Formula & Symmetry & Method & Result \\
\hline
Y2Ir2Ga & C2/c & DFT-r2SCAN & reflectance (450 nm) 45 %; reflectance (550 nm) 46 %; reflectance (633 nm) 50 %; reflectance (650 nm) 50 % \\
Tl$_{2}$CrO$_{4}$ & Pnma, #62 & DFT-r2SCAN & elastic constant (C44) 3.9 GPa; elastic constant (C55) 11.6 GPa; elastic constant (C66) 9.9 GPa \\
HfNi2Zn & P63/mmc & DFT-r2SCAN & interband ε2 (0.5 eV) 74; interband ε2 (0.75 eV) 47; interband ε2 (1 eV) 23; interband ε2 (1.25 eV) 23; interband ε2 (1.5 eV) 24; interband ε2 (2 eV) 16 \\
MgNb$_{5}$Ru$_{6}$ & Immm, #71 & DFT-r2SCAN & absorption of a small sphere in water (400 to 700 nm) 7.6 μm²/μm³; absorption of a small sphere in water (700 to 1350 nm) 3.6 μm²/μm³ \\